Simulation summary

r2SCAN+rVV10 gives the band of the in-plane vibration of H bonded to three Ru (the lower in wavenumber of 2 such; 3 modes per cell) at the reacting site before the step SiH2* → SiH* + H* (earlier: SiH4 dissociates at its bond to H, then the fragment gives H to the face) on bare ruthenium (0001) substrate (lateral cell size 1.0 nm²) (remark: not checked against measurements; one H had left the Si atom beforehand, which the equation doesn't show) a surface-normal component of the infrared intensity per cell of 0.0 km/mol.
rev-vdW-DF2 gives the band of the umbrella of SiH3 bonded to Si (mixed with the umbrella of SiH3 bonded to Ge; one mode per cell) at the reacting site after the step Si2H6(g) → SiH3* + SiH3* (at two bonded surface atoms (bare Si and bare Ge)) on otherwise H-covered Si(110) (1.3 nm² cell) (remark: not checked against measurements; the product may have lower forms) a surface-normal component of the infrared intensity per cell of 150 km/mol.